DFT results

r²SCAN+rVV10 predicts that the reaction Si-C + HBr → Si-Br + H-C of one molecule with one Si-C bond in hydrogenated amorphous SiC with 42 atomic percent hydrogen (simulated as Si<sub>40</sub>C<sub>44</sub>H<sub>60</sub>) (at one 1.9 Å bond picked for a low transition state, with the attacked Si bonded to 4 C, and the leaving C to 4 Si at angles of 84°, 104° and 136° to the bond) (remark: this method missed its lab check on reaction energies; the glass is a bond-switching model) has a free energy of reaction (each gas at 1 bar, 25 °C) of 0.89 eV, a free energy of reaction (each gas at 1 bar, 400 °C) of 1.51 eV and a free energy of reaction (each gas at 1 bar, 900 °C) of 2.30 eV. r²SCAN+rVV10 predicts that the reaction Si-H + HBr → Si-Br + H2 of one molecule with one Si-H bond in Si-rich a-SiN:H with 13 at.% H (Si<sub>52</sub>N<sub>56</sub>H<sub>16</sub> model) (at one 1.48 Å bond picked for a low transition state, with the attacked Si bonded to 1 H and 3 N, and the leaving H to 1 Si) (remark: this method missed its lab check on reaction energies; the glass is a bond-switching model) has a free energy of reaction (each gas at 1 bar, with the by-product removed to the gas, 25 °C) of -0.63 eV, a free energy of reaction (each gas at 1 bar, with the by-product removed to the gas, 400 °C) of -0.53 eV and a free energy of reaction (each gas at 1 bar, with the by-product removed to the gas, 900 °C) of -0.44 eV. r²SCAN+rVV10 predicts that the reaction Al-O + HBr → Al-Br + H-O of one molecule with one Al-O bond in amorphous phase of Al<sub>2</sub>SiO<sub>5</sub> (at one 1.75 Å bond picked as typical, with the attacked Al bonded to 4 O, and the leaving O to 3 Al at angles of 93° and 146° to the bond) (remark: this method missed its lab check on reaction energies; a learned potential made the glass; other bonds change too; the search is unsure in glasses with a metal; the molecule splits at another bond first) has a free energy of reaction (each gas at 1 bar, 25 °C) of 1.74 eV, a free energy of reaction (each gas at 1 bar, 400 °C) of 2.37 eV and a free energy of reaction (each gas at 1 bar, 900 °C) of 3.18 eV. r²SCAN+rVV10 predicts that the reaction Ge-Ge + H2S → Ge-SH + H-Ge of one molecule with one Ge-Ge bond in amorphous GeSe (at one 2.6 Å bond picked for a low transition state, with the attacked Ge bonded to 2 Se and 1 Ge, and the leaving Ge to 2 Se and 2 Ge at angles of 103°, 110° and 127° to the bond) (remark: this method missed its lab check on reaction energies; a learned potential made the glass; other bonds change too; includes a lasting rearrangement of the glass) has a free energy of reaction (each gas at 1 bar, 25 °C) of 1.03 eV, a free energy of reaction (each gas at 1 bar, 400 °C) of 1.63 eV and a free energy of reaction (each gas at 1 bar, 900 °C) of 2.38 eV. r²SCAN+rVV10 gives the reaction Si-O + H2S → Si-SH + H-O of one molecule with one Si-O bond in amorphous fluorinated silicon oxide (SiOF) with 7 at.% fluorine (simulation cell Si<sub>36</sub>F<sub>8</sub>O<sub>68</sub>) (at one 1.62 Å bond picked for a low transition state, with the attacked Si bonded to 1 F and 3 O, and the leaving O to 2 Si at an angle of 122° to the bond) (remark: this method missed its lab check on reaction energies; the glass is a bond-switching model) a free energy of reaction (each gas at 1 bar, 25 °C) of 1.24 eV, a free energy of reaction (each gas at 1 bar, 400 °C) of 1.84 eV and a free energy of reaction (each gas at 1 bar, 900 °C) of 2.59 eV. r²SCAN+rVV10 predicts that the reaction Si-O + H2 → Si-H + H-O of one molecule with one Si-O bond in amorphous phase of Zn<sub>2</sub>SiO<sub>4</sub> (at one 1.68 Å bond picked as typical, with the attacked Si bonded to 4 O, and the leaving O to 1 Si and 3 Zn at angles of 87°, 108° and 108° to the bond) (remark: this method missed its lab check on reaction energies; a learned potential made the glass; other bonds change too; the search is unsure in glasses with a metal; reducing the cations instead may be far more favourable) has a free energy of reaction (each gas at 1 bar, 25 °C) of 1.77 eV, a free energy of reaction (each gas at 1 bar, 400 °C) of 2.25 eV and a free energy of reaction (each gas at 1 bar, 900 °C) of 2.91 eV. r²SCAN+rVV10 gives the reaction Ti-O + H2S → Ti-SH + H-O of one molecule with one Ti-O bond in amorphous phase of TiO<sub>2</sub> (at one 1.88 Å bond picked for a low transition state, with the attacked Ti bonded to 6 O, and the leaving O to 3 Ti at angles of 94° and 131° to the bond) (remark: this method missed its lab check on reaction energies; a learned potential made the glass; other bonds change too; the search is unsure in glasses with a metal; the attacked bond doesn't fully break; includes a lasting rearrangement of the glass) a free energy of reaction (each gas at 1 bar, 25 °C) of 0.91 eV, a free energy of reaction (each gas at 1 bar, 400 °C) of 1.56 eV and a free energy of reaction (each gas at 1 bar, 900 °C) of 2.38 eV.